{"compound": "GaInO4Zn", "space_group": "P2/m", "system": "W atom occupying an In lattice site paired with a vacant In site, ordered cations, ground-state configuration in each charge state", "method": "r2SCAN", "remark": "the supercell may bias an open shell's anisotropy; not checked against measurements", "lowest principal value of the elastic dipole (positive if it expands the crystal) (charge +1, Fermi level at the valence band top) [eV]": -8.9, "middle principal value of the elastic dipole (positive if it expands the crystal) (charge +1, Fermi level at the valence band top) [eV]": -5.0, "highest principal value of the elastic dipole (positive if it expands the crystal) (charge +1, Fermi level at the valence band top) [eV]": 6.9}
{"compound": "Ce-alloyed polar Pca2₁ Hf0.5Zr0.5O2 with Ce on 12.5% of cation sites", "system": "zero stress, one Hf14Zr14Ce4O64 special quasirandom structure (SQS)", "method": "PBEsol", "remark": "not checked against measurements", "mean optical permittivity": 5.66}
{"compound": "In2O3 (amorphous)", "system": "O atom (bonded to 4 In; 3.07 Å from the defect) at interstitial H (charge -1; as H on metal; nearest metals In at 1.9 Å, In at 2.0 Å, In at 2.9 Å, In at 3.1 Å and In at 3.1 Å)", "method": "HSE06 on r²SCAN geometries", "remark": "such values missed their lab check; a learned potential made the glass; usually not the lowest form at this charge", "quadrupole coupling C_Q of ¹⁷O [MHz]": -2.22}
{"compound": "2H-MoS2", "space_group": "P6_3/mmc", "system": "C atom occupying a S lattice site, each chemical potential set to the energy per atom of the pure element", "method": "HSE06", "remark": "not checked against measurements", "formation energy with Fermi level in mid gap [eV]": 3.87, "most stable charge with Fermi level in mid gap [e]": -1, "formation energy with Fermi level at valence band top (charge 0) [eV]": 3.92, "formation energy with Fermi level at valence band top (charge -1) [eV]": 4.59}
{"compound": "gaseous SnMeI3", "system": "name: triiodo(methyl)tin", "method": "ωB97X-D3(BJ)", "zero-point energy [eV]": 1.051, "lowest harmonic wavenumber [cm-1]": 53, "highest harmonic wavenumber [cm-1]": 3191}
{"compound": "slab model of the monoclinic ZrO2 (100) surface (P21/c, free-standing, 6 cation layers)", "system": "ε∥ = -3% (biaxial), no surface passivation", "method": "r²SCAN+rVV10", "remark": "not checked against measurements; the k-mesh can miss a band edge", "ionisation energy (mean of both faces) [eV]": 7.55, "electron affinity (mean of both faces) [eV]": 3.27, "theoretical band gap (counting any surface states) [eV]": 4.28}
{"compound": "Pca2₁ HfO2 with Y on 3.12% and Nb on 3.12% of the cation sites", "system": "zero stress, one Hf30YNbO64 special quasirandom structure (SQS)", "method": "LDA", "mean static permittivity (at fixed strain)": 21.6, "static permittivity along the long axis a (at fixed strain)": 19.5, "static permittivity along b (at fixed strain)": 23.9, "static permittivity along the polar axis c (at fixed strain)": 21.4}
{"compound": "(10-14) twin boundary in corundum Al2O3", "method": "HSE06", "remark": "from thin grains and few k-points, so it can be tenths of an eV off; the two grains' band edges are offset, which narrows the gap", "theoretical band gap [eV]": 7.04, "highest occupied level relative to the bulk valence band maximum [eV]": 0.10, "lowest empty level relative to the bulk conduction band minimum [eV]": -0.78}
{"compound": "Ti-for-Hf substitution in a monoclinic HfO2(010) stack with TiN(001) electrodes on both sides and 3.7 extra O per nm²", "system": "distance to the outermost electrode plane 3.2 Å, interface 1, in HfO2 (monoclinic), coordination 6 O, sheet density 9.4×10¹³ cm⁻²", "method": "HSE06", "remark": "one site in one model; a hybrid's energy for a metal is a doubtful reference; not checked against measurements", "formation energy at the electrode's Fermi level (against hcp Ti and hcp Hf) [eV]": 1.25}
{"compound": "Ti(NH2)F adsorbed on the N/Ti-terminated TiN(100) surface", "method": "rev-vdW-DF2", "net Bader charge on the adsorbate [e]": -0.11, "work function change on adsorption (one adsorbate per 1.07 nm²) [eV]": 0.02, "highest harmonic wavenumber of the adsorbate [cm-1]": 3435}
{"compound": "the aqueous cleavage of the Ge-O bond of GeF3-OGe(OH)3 (a cluster model of GeO2) by H3PO4", "system": "3 further explicit waters, etchant at 1 mol/L, associative path", "method": "ωB97M-V/C-PCM//B3LYP-D4", "remark": "this method missed its lab check", "Gibbs energy of the reactant complex relative to the separated reactants (25 °C) [kJ/mol]": 15.5, "Gibbs energy of the first intermediate relative to the separated reactants (adduct, 25 °C) [kJ/mol]": -27.4, "Gibbs energy of the second transition state relative to the separated reactants (Ge-O forms, 25 °C) [kJ/mol]": -8.8, "Gibbs energy of the second intermediate relative to the separated reactants (adduct, 25 °C) [kJ/mol]": -63.3, "Gibbs energy of the third transition state relative to the separated reactants (2 H transfers, 25 °C) [kJ/mol]": -13.8, "Gibbs energy of the third intermediate relative to the separated reactants (adduct, 25 °C) [kJ/mol]": -48.6}
{"compound": "amorphous In-Ga-Zn-O (In:Ga:Zn = 1:3:2)", "system": "O atom (of a hydroxyl; neighbours Ga at 1.88 Å (which has 4 O), In at 2.14 Å (5 O); H at 1.007 Å; 1.01 Å from the defect) at interstitial H (charge +1; as a hydroxyl; nearest metals Ga at 2.4 Å, In at 2.7 Å, In at 2.7 Å, Ga at 3.0 Å and Zn at 3.3 Å)", "method": "LAK on r²SCAN geometries", "remark": "such values missed their lab check; a learned potential made the glass", "quadrupole coupling C_Q of ¹⁷O [MHz]": 5.69, "field-gradient asymmetry η": 0.68}
{"compound": "gas-phase ion-pair formation e⁻ + PCl2(NHtBu) → PCl2⁻ + NHtBu⁺ (rearranged) + e⁻", "method": "PBE0-D3(BJ)//ωB97X-D3(BJ)", "remark": "not checked against measurements", "thermochemical threshold energy at 0 K [eV]": 6.65}
{"compound": "fragmentation of surface-bound MoO2(HCl)NCl into surface-bound MoO2NCl and HCl on the (001) face of beta-Mo2N terminated by molybdenum and nitrogen", "method": "optB88-vdW//rev-vdW-DF2", "remark": "this method puts whole depositions too far uphill", "reaction energy (each species adsorbed separately) [eV]": -0.11}
{"compound": "single gas-phase pair of neutral Rb and Pd atoms", "system": "lowest electronic state found, unrestricted calculation", "method": "scalar-relativistic r²SCAN", "net number of unpaired spins (0.8 Å apart)": 1, "net number of unpaired spins (0.9 Å apart)": 1, "net number of unpaired spins (1 Å apart)": 1, "net number of unpaired spins (1.1 Å apart)": 1, "net number of unpaired spins (1.2 Å apart)": 1, "net number of unpaired spins (1.3 Å apart)": 1}
{"compound": "Be-doped InAs (F-43m, 6.6×10²⁰ cm⁻³, 3.7% of In sites substituted)", "system": "periodic dopant array, charge state q = 0, cell fixed to the undoped r2SCAN+rVV10 lattice, no SOC", "method": "TASK on r²SCAN geometries", "remark": "the same calculation in HSE06 missed its lab check", "theoretical change in the band gap (undoped host with as many holes in jellium) [eV]": 0.014, "rise of the absorption edge (undoped host with as many holes in jellium) [eV]": 0.416, "optical effective mass (undoped host with as many holes in jellium) [m_e]": 0.467, "unscreened plasma energy (undoped host with as many holes in jellium) [eV]": 1.39}